According to r²SCAN, ordered Ti3In0.5Al0.5C [P4/mmm, no. 123] (sheared by +6.75% between the [001] and [100] axes) has a density of states within about 0.2 eV of the Fermi level of 0.639 states/eV per atom, an energy relative to the unstrained cell of 19.26 meV/atom and a shear stress of 5.980 GPa.